Calculated properties

When Ru on Zn's site in zinc-blende ZnS (F-43m) is calculated with DFT (r2SCAN) (remark: this charge state isn't settled), the Ru–S nearest-neighbour bond length for charge 0 is 2.32 angstrom and the off-center distance of the Ru dopant, charge state 0 is 0.01 angstrom.